According to PET-MAD-S 1.6 (machine-learned potential), La2AgF8 (C2/m) has a heat of formation of -3.55 eV atom⁻¹.

According to HSE06, ordered CdS₀.₂Te₀.₈ (R3m, No. 160) has a heat of formation of -0.61 eV atom⁻¹.

According to SevenNet-0+D3(BJ) (machine-learned potential), ordered Ag₂SnSe₀.₅S₁.₅Te (P1, No. 1) has a heat of formation of -0.18 eV atom⁻¹.

At the N12 level, Pb₂CaMoO₆ (C2/m, No. 12) shows a heat of formation of -1.85 eV atom⁻¹.